Calculated properties

Within HSE, an Al_Si-Sc_Si pair in 4H-carborundum (4H polytype, charge -1, spin 1/2, on the hexagonal site of Si and the quasi-cubic site of Si, about Cs symmetry, nucleus: C with 3 Si at 1.85 Å and 1 Al at 1.95 Å, 3.08 Å from the atom with the most spin, mean of 2 alike) is found to have a principal ¹³C hyperfine coupling constant of smallest magnitude of 2.10 MHz, a principal ¹³C hyperfine coupling constant of intermediate magnitude of 2.29 MHz, a principal ¹³C hyperfine coupling constant of largest magnitude of 10.7 MHz and a core contribution to A_iso(¹³C) of -2.77 MHz.